First-principles data

| crystal | case | method | remark | result |
|---|---|---|---|---|
| the reaction Ti(CH3NCH2)(N(CH3)2)Cl2* → Ti(N(CH3)2)Cl2* + CH3NCH2* on Si-terminated C54-TiSi2(111) | - | rev-vdW-DF2 | this method missed its lab check; only an estimate, as no saddle converged | activation energy from the adsorbed reactant 0.84 eV |
| amorphous In-Ga-Zn-O (In:Ga:Zn = 1:2:1) | O atom (bonded to 1 In, 1 Ga and 2 Zn; 3.83 Å from the defect) at interstitial H (charge -1; as a hydroxyl; nearest metals Zn at 2.3 Å, Zn at 2.4 Å, Ga at 2.5 Å, In at 2.7 Å and In at 3.0 Å) | LAK on r2SCAN geometries | such values missed their lab check; a learned potential made the glass; metals trap two of the electrons, and in HSE06 such forms are almost never as stable as charge +1 | ¹⁷O NMR quadrupolar coupling parameter C_Q 3.39 MHz |
| H/Si(100)-(2×1) at one H per dimer atom | ethanol adsorbed, 10 Pa gas pressure, 1.18 nm² cell | transition-state theory on optB88-vdW//r2SCAN+rVV10 | not checked against measurements | log10 of the equilibrium site occupancy (fraction of sites) by the intact molecule at 250 °C, neglecting reactions -8.1 |
| e + CrO2(OH) → OH + CrO2+ + 2e (dissociative ionization, gas phase) | - | PBE0-D3(BJ)//ωB97X-D3(BJ) | not checked against measurements; the double hybrid and the other functionals disagree | thermochemical threshold at 0 K 13.72 eV |
| gas-phase ion-pair formation e⁻ + PH2(OMe) → PH(OMe)⁺ + H⁻ + e⁻ | - | PBE0-D3(BJ)//ωB97X-D3(BJ) | not checked against measurements | thermochemical threshold at 0 K 10.58 eV |
| F_O in low-density a-InGaZnO4 (5.24 g/cm³) | for E_F at the conduction band minimum and ½F2 and ½O2 reservoirs, at the oxygen site formerly bound to gallium at 1.81 and 1.85 Å and zinc at 2.01 Å | r²SCAN | a learned potential made the glass; not checked against measurements; one site in one model; may include the glass's own relaxation | defect formation energy E^f[X^q] for q = +1 -0.47 eV |
| gas-phase dissociation of the loosely bound C2H5I⁻ complex into C2H5⁻ and I | parent molecule: iodoethane | ωB97M-V//ωB97X-D3(BJ) | not checked against measurements | fragmentation energy at 0 K 3.33 eV |
| the transition state of the gas-phase ligand exchange Al(CH3)2Cl + SiH2Cl2 → Al(CH3)Cl2 + SiH2ClCH3 | singlet path | ωB97X-D3(BJ) | - | length of the forming Si–C bond 2.20 Å; MBO of the forming Si–C bond 0.61 |
| free pair of neutral rubidium and ruthenium atoms | lowest state found, referenced to the free atoms | scalar-relativistic LDA | not checked against measurements | interaction potential at an internuclear distance of 0.7 Å 789.1 eV; interaction potential at an internuclear distance of 0.8 Å 488.1 eV; interaction potential at an internuclear distance of 0.9 Å 302.0 eV; interaction potential at an internuclear distance of 1 Å 186.5 eV; interaction potential at an internuclear distance of 1.1 Å 116.2 eV; interaction potential at an internuclear distance of 1.2 Å 72.76 eV |
| NiSi2 | A-type step on the (111) surface, CaF2 structure, unreconstructed (113) vicinal slab, stoichiometric single-height steps separated by 5.5 Å terraces ending in an intact Si-Ni-Si sandwich, energetically preferred edge in PBEsol midway between the Si-rich and Ni-rich limits, most undercoordinated atom Si with 5 neighbors, for the silicon atom having 8 neighbors in a 2.80 Å radius | PBEsol | - | atomic shift from the bulk-truncated position perpendicular to the vicinal plane (positive toward the vacuum) 0.12 Å; average bond length change relative to bulk 1.6 % |
| CH3N(CH2)CH2CN(CH3)CH3 adsorbed on the Co(0001) surface | - | r2SCAN+rVV10//rev-vdW-DF2 | the same calculation in rev-vdW-DF2 missed its lab check | formation energy (gas-phase references: CH4, NH3, H2) 6.25 eV |
| AlCpI2 adsorbed on Al/Ni-terminated NiAl(110) | - | detailed balance with unit sticking on r2SCAN+rVV10//rev-vdW-DF2 | the same calculation in rev-vdW-DF2 missed its lab check on binding energies; some starts fell apart, so it may be short-lived | log10 k_des (s⁻¹) at 200 °C -3.2; log10 k_des (s⁻¹) at 300 °C 0.3; log10 k_des (s⁻¹) at 400 °C 2.8 |
| gas-phase dissociative ionization e⁻ + (CH2SiH2)3 → C3H11Si3 (SMILES [CH]1[SiH2]C[SiH2]C[SiH2]1) + H⁺ + 2 e⁻ | parent molecule: 1,3,5-trisilacyclohexane | PBE0-D3(BJ)//ωB97X-D3(BJ) | not checked against measurements | thermochemical threshold at 0 K 17.70 eV |
| reaction Co(tmeda)Cl2(g) + 3 Si2Cl6(g) → CoSi(s) + tmeda(g) + 5 SiCl4(g) | tmeda: tetramethylethylenediamine | r2SCAN+rVV10//rev-vdW-DF2 | this method missed its lab check, putting depositions too far uphill | reaction energy (electronic) -1.58 eV; thermodynamic driving force as ΔG of reaction at 200 °C, each gas at 1 bar -2.74 eV; thermodynamic driving force as ΔG of reaction at 300 °C, each gas at 1 bar -2.94 eV; thermodynamic driving force as ΔG of reaction at 400 °C, each gas at 1 bar -3.13 eV |
| the reaction cyclo[CH(Si)CHCHCHCH]* → (Cp)* + Si* on Ni-terminated δ-Ni2Si(100) (axes b < a < c) | - | harmonic transition-state theory on r2SCAN+rVV10//rev-vdW-DF2 | the same calculation in rev-vdW-DF2 missed its lab check on barriers | log10 k_f(200 °C) in s⁻¹ 5.4; log10 k_f(300 °C) in s⁻¹ 6.9; log10 k_f(400 °C) in s⁻¹ 7.9 |
| ZB GaAs | Ag-for-Ga substitution, charge state -2 | r2SCAN + T-matrix | not checked against measurements; the defect's scattering is probably a little low; a weak resonance can come from the cell's size | resonance frequency for phonon scattering 1.6 THz |
| V_O defect in the interface region of Al2O3 on Si(001) | 3.8 Å from the lower Si(001) interface (interface 2) into the amorphous Al2O3, bonded to 3 Al atoms | TASK | one site in one model; one charge is only metastable; includes a wider rearrangement of the stack; not converged with the cell's size; the same calculation in HSE06 missed its lab check | energy of the +1/0 charge transition level above the valence-band maximum of silicon -0.04 eV |
| gaseous HfF4(PMe3) | name: tetrafluoro(trimethylphosphine)hafnium | ωB97M-V without VV10//ωB97X-D3(BJ) | - | magnitude of the dipole moment 6.48 D |
| HF-adsorbed Ge(100) (θ = 3.1 HF/nm², clean starting surface: p(2×2), buckled dimers) | reaction HF(g) → HF(surface, split or whole), surface area of 1.28 nm² per cell | RPBE//r2SCAN+rVV10 | r2SCAN+rVV10 missed its lab check on metals | coverage-averaged reaction energy, 0 → this coverage -1.05 eV; mean ΔE_rxn from 1.6 nm⁻² up to this coverage -1.05 eV |
| Ge(001)-2x1:Cl | reaction Si (second layer) + Ge (top layer) → Si (top layer) + Ge (second layer) (direct exchange between the top two layers; the two bonded atoms swap places directly, with no adatom or vacancy to help), A = 2.56 nm² per surface cell | rev-vdW-DF2//r2SCAN+rVV10 | not checked against measurements | reaction energy (negative = exothermic) -0.36 eV |
| the gas-phase ion-pair formation e⁻ + iPrCpH → C5H5⁻ (SMILES [C]1=CC=CC1) + iPr⁺ + e⁻ | parent molecule: 1-isopropylcyclopentadiene | r2SCAN-D4//ωB97X-D3(BJ) | not checked against measurements | thermochemical threshold at 0 K 10.42 eV |
| methylated amorphous SiO2 (a model of SiOCH), with 2.8 Si-CH3 and 1.4 OH per nm², carrying the product of Ru(chd)(CO)3 → Ru(chd)(CO)2* + CO | reaction Ru(chd)(CO)2* + H2 → RuH(CO)2(chd·H)* (and then RuC8H10O2 leaves to the gas), 10 Pa gas pressure, 1.45 nm² cell | transition-state theory on HSE06-D3(BJ)//r2SCAN+rVV10 | not checked against measurements; one patch of a glass that a learned potential made; the slab may have a lower form | log10 of the first-order rate constant for reaction of the adsorbed species, in s⁻¹, at 250 °C 6.9 |
| Mo(CH3C(CH2)(CH3)N)((CH3)3CN) adsorbed on Mo(111) | - | rev-vdW-DF2 | - | shortest adsorbate-surface Mo-Mo bond length 2.50 Å; minimum adsorbate–surface C–Mo distance 2.17 Å; minimum adsorbate–surface N–Mo distance 2.09 Å; length of the longest C-C bond within the adsorbed species 1.54 Å; r_max(Mo–N), adsorbate-internal bonds 2.04 Å; r_max(C–N), adsorbate-internal bonds 1.50 Å |
| amorphous ternary oxide containing indium and zinc in a mole ratio of 1 to 2 | O atom (bonded to 2 In and 2 Zn; 3.52 Å from the defect) at interstitial H (charge -1; as H on metal; nearest metals Zn at 1.7 Å, Zn at 1.8 Å, In at 2.1 Å, Zn at 3.1 Å and Zn at 3.7 Å) | r²SCAN | such values missed their lab check; a learned potential made the glass; usually not the lowest form at this charge | ¹⁷O NMR quadrupolar coupling parameter C_Q -2.76 MHz; asymmetry parameter η of the electric field gradient tensor 0.41 |